HISS gives BaAlGaTe4 [#111] a m_e* of 0.28 m_0. DFT-r2SCAN gives Al4N3P [#8] a m_e* of 0.29 m_0. DFT-r2SCAN gives ScInGaN3 [P3m1] a m_e* of 0.41 m_0. DFT-PBEsol predicts that K2SnH6 [#225] has a m_e* of 0.38 m_0. optPBE-vdW predicts that Mg4Al3GaAs4O4 [#1] has a m_e* of 0.17 m_0. DFT (LDA) predicts that Li5GaO4 (pentalithium gallate) [#10] has a m_e* of 0.54 m_0. DFT-r2SCAN predicts that Cs2PbCl4Br2 [I4/mmm] has a m_e* of 0.44 m_0. DFT-HSE06 gives Ga7NP6 [R3m] a m_e* of 0.15 m_0. DFT-PBEsol gives MgZnSn2P3Sb [#1] a m_e* of 0.06 m_0. DFT-r2SCAN predicts that GaAlB2P4 [Amm2] (remark: doubtful) has a m_e* of 0.37 m_0. DFT-r2SCAN predicts that SnPtS4 [Imma] has a m_e* of 0.45 m_0. r2SCAN+rVV10 predicts that Na2PbGeCl6 [#146] has a m_e* of 0.93 m_0. AM05 gives ZrRuFeSi [F-43m] (remark: doubtful: the gap is so narrow that the bands may be inverted) a m_e* of 0.54 m_0. rVV10 gives Bi4Se4I3Br [Cm] a m_e* of 0.21 m_0. DFT-HSE06 gives Cd2Zn3S4Se [#119] a m_e* of 0.17 m_0. DFT-PBEsol predicts that GaPS2TeSe [#1] has a m_e* of 0.70 m_0. DFT-HSE06 predicts that Sn4Si3Ge3 [#8] has a m_e* of 0.14 m_0. r2SCAN+rVV10+SOC predicts that PbZn3S4 [#215] has a m_e* of 0.36 m_0. GAM gives RbTlPdF3Br [Pm] (remark: doubtful) a m_e* of 1.38 m_0. DFT-r2SCAN gives Cd4MgTe5 [#119] a m_e* of 0.12 m_0. DFT-HSE06 gives SrY2Te4 [#10] a m_e* of 0.37 m_0. AM05 predicts that Ag2MgGeTe4 [#82] (remark: doubtful: the gap is so narrow that the bands may be inverted) has a m_e* of 0.04 m_0. DFT-r2SCAN predicts that MgSnPAs [#9] has a m_e* of 0.13 m_0. r2SCAN+SOC gives CsRb2Na3As2 [R-3m] a m_e* of 0.14 m_0.